Computed values

Compound & Symmetry & Functional & Remark & Formation energy [eV per atom] \\
\hline
barium tantalum hafnium oxide Ba$_{3}$TaHf$_{2}$O$_{9}$ & #123 & SevenNet-0 (machine-learned potential) & - & -3.25 \\
ordered Cd$_{0.5}$Zn$_{0.5}$MnS$_{2}$ & #6 & DFT-PBEsol & not the ground state; doubtful: it includes the strain energy of another functional's geometry & -0.53 \\